| Crystal | Case | Theory | Remark | C_Q(¹⁷O) [MHz] |
|---|---|---|---|---|
| amorphous InGaZnO4 of low density (5.24 g/cm³) | O atom (bonded to 1 In and 2 Zn at 1.87 to 2.09 Å), defect-free, quenched sample 1 | HSE06 on r²SCAN geometries | such values missed their lab check; a learned potential made the glass | 5.65 |